Simulation summary

Task: estimate the DD-RSH-CAM result for W on Al's site in Ga7AlAs8 in F-43m (an ordered alloy).
Answer: shortest W–As separation, defect charge 0 2.48 angstrom, displacement of W from the lattice site in charge state 0 0.10 angstrom, shortest W–As separation, defect charge -1 2.42 angstrom and displacement of W from the lattice site in charge state -1 0.02 angstrom